Computed values

compound & space group & case & theory & remark & E$_b$ of interstitial Cl to the vacancy (no ZPE, E$_b$ > 0 for attraction) [eV] & zero-point-corrected vacancy binding energy E$_{bind}$ of interstitial Cl (ZPE from r2SCAN, positive when binding is favorable) [eV] \\
\hline
AlMo$_3$ & Pm$\bar{3}$n, #223 & V_Al–Cl complex, Cl adjacent to 11 Mo & r2SCAN+rVV10 on rescaled r2SCAN geometries & not checked against measurements & 5.78 & 5.82 \\